Calculated properties

Compound & Space group & System & Functional & Remark & Result \\
\hline
dinickel silicide (Ni₂Si) & Pnma & dissolved Zn, rich limits set by the pure elements or spontaneous vacancies, ignoring other compounds & PBEsol on r2SCAN geometries & not checked against measurements & equilibrium activation energy for diffusion by the interstitial mechanism, relative to its most stable site (Ni-rich limit) 5.57 eV; equilibrium activation energy for diffusion by the interstitial mechanism, relative to its most stable site (Si-rich limit) 4.39 eV \\
tungsten mononitride (WN) & Pm3̄m & dissolved Ir, rich limits set by the pure elements or spontaneous vacancies, ignoring other compounds & optB86b-vdW on r2SCAN geometries & not checked against measurements & equilibrium activation energy for diffusion by the interstitial mechanism, relative to its most stable site (W-rich limit) 5.61 eV; equilibrium activation energy for diffusion by the interstitial mechanism, relative to its most stable site (N-rich limit) 6.69 eV \\
hafnium nitride (HfN) & Fm3̄m & dissolved Cd, rich limits set by the pure elements or spontaneous vacancies, ignoring other compounds & optB86b-vdW on r2SCAN geometries & not checked against measurements & equilibrium activation energy for diffusion by the interstitial mechanism, relative to its most stable site (Hf-rich limit) 10.51 eV; equilibrium activation energy for diffusion by the interstitial mechanism, relative to its most stable site (N-rich limit) 12.17 eV \\
iridium oxide (IrO₂) & P4₂/mnm & dissolved Pt, rich limits set by the pure elements or spontaneous vacancies, ignoring other compounds & RPBE on r2SCAN geometries & not checked against measurements; this route is in doubt & equilibrium activation energy for diffusion by the interstitial mechanism, relative to its most stable site (Ir-rich limit) 5.50 eV; equilibrium activation energy for diffusion by the interstitial mechanism, relative to its most stable site (O-rich limit) 7.33 eV \\
RuSi & Pm-3m & dissolved Ir, rich limits set by the pure elements or spontaneous vacancies, ignoring other compounds & optB86b-vdW on r2SCAN geometries & not checked against measurements & equilibrium activation energy for diffusion by the interstitial mechanism, relative to its most stable site (Ru-rich limit) 7.76 eV; equilibrium activation energy for diffusion by the interstitial mechanism, relative to its most stable site (Si-rich limit) 8.36 eV \\
niobium nitride (NbN) & P6̄m2 & dissolved Re, rich limits set by the pure elements or spontaneous vacancies, ignoring other compounds & optB86b-vdW on r2SCAN geometries & not checked against measurements & equilibrium activation energy for diffusion by the interstitial mechanism, relative to its most stable site (Nb-rich limit) 10.92 eV; equilibrium activation energy for diffusion by the interstitial mechanism, relative to its most stable site (N-rich limit) 13.59 eV \\
vanadium nitride (VN) & P6̄m2 & dissolved In, rich limits set by the pure elements or spontaneous vacancies, ignoring other compounds & PBEsol on r2SCAN geometries & not checked against measurements; a structure wasn't relaxed in its final electronic state & equilibrium activation energy for diffusion by the interstitial mechanism, relative to its most stable site (V-rich limit) 10.96 eV; equilibrium activation energy for diffusion by the interstitial mechanism, relative to its most stable site (N-rich limit) 13.72 eV \\
tantalum disilicide (TaSi₂) & P6₂22 & dissolved V, rich limits set by the pure elements or spontaneous vacancies, ignoring other compounds & optB86b-vdW on r2SCAN geometries & not checked against measurements & equilibrium activation energy for diffusion by the interstitial mechanism, relative to its most stable site (Ta-rich limit) 4.78 eV; equilibrium activation energy for diffusion by the interstitial mechanism, relative to its most stable site (Si-rich limit) 6.14 eV \\
divanadium nitride (V₂N) & P3̄1m & dissolved Os, rich limits set by the pure elements or spontaneous vacancies, ignoring other compounds & optB86b-vdW on r2SCAN geometries & not checked against measurements & equilibrium activation energy for diffusion by the interstitial mechanism, relative to its most stable site (V-rich limit) 5.01 eV; equilibrium activation energy for diffusion by the interstitial mechanism, relative to its most stable site (N-rich limit) 6.65 eV \\
niobium disilicide (NbSi₂) & P6₂22 & dissolved Ga, rich limits set by the pure elements or spontaneous vacancies, ignoring other compounds & RPBE on r2SCAN geometries & not checked against measurements & equilibrium activation energy for diffusion by the interstitial mechanism, relative to its most stable site (Nb-rich limit) 4.49 eV; equilibrium activation energy for diffusion by the interstitial mechanism, relative to its most stable site (Si-rich limit) 3.70 eV \\
Nb₄N₃ & I4/mmm & dissolved V, rich limits set by the pure elements or spontaneous vacancies, ignoring other compounds & optB86b-vdW on r2SCAN geometries & not checked against measurements & equilibrium activation energy for diffusion by the interstitial mechanism, relative to its most stable site (Nb-rich limit) 7.34 eV; equilibrium activation energy for diffusion by the interstitial mechanism, relative to its most stable site (N-rich limit) 9.35 eV \\
trimolybdenum silicide (Mo₃Si) & Pm3̄n & dissolved Sn, rich limits set by the pure elements or spontaneous vacancies, ignoring other compounds & RPBE on r2SCAN geometries & not checked against measurements & equilibrium activation energy for diffusion by the interstitial mechanism, relative to its most stable site (Mo-rich limit) 9.71 eV; equilibrium activation energy for diffusion by the interstitial mechanism, relative to its most stable site (Si-rich limit) 8.48 eV \\
HfB2 & P6/mmm & dissolved Sn, rich limits set by the pure elements or spontaneous vacancies, ignoring other compounds & RPBE on r2SCAN geometries & not checked against measurements; may not be converged with the cell's size; this route is in doubt & equilibrium activation energy for diffusion by the interstitial mechanism, relative to its most stable site (Hf-rich limit) 9.94 eV; equilibrium activation energy for diffusion by the interstitial mechanism, relative to its most stable site (B-rich limit) 12.49 eV \\
niobium (Nb) & Im3̄m & dissolved Mn & PBEsol on r2SCAN geometries & the same calculation in r2SCAN missed its lab check; this route is in doubt & equilibrium activation enthalpy of interstitial diffusion, with its most stable site as the zero of energy 2.32 eV \\
WC & P-6m2 & dissolved Au, rich limits set by the pure elements or spontaneous vacancies, ignoring other compounds & PBEsol on r2SCAN geometries & not checked against measurements & equilibrium activation energy for diffusion by the interstitial mechanism, relative to its most stable site (W-rich limit) 10.30 eV; equilibrium activation energy for diffusion by the interstitial mechanism, relative to its most stable site (C-rich limit) 10.79 eV \\